Computed values

DFT (r2SCAN) run on Al4BaRh (No. 51) finished: density = 4.47 g/cm³, energy above the convex hull of competing phases = 14 meV per atom, crystal binding energy relative to isolated atoms = 4.22 eV per atom, DOS(E_F) = 0.32 per eV per atom